Simulation summary

ε-FeSi [P213], (001) surface, 11.2 Å film
functional: PBE
remark: doubtful
electron work function: 4.6 eV

diamond cubic Sn, (111) surface plane, H-passivated thin film, t = 3.8 Å
functional: PBEsol
IP: 4.9 eV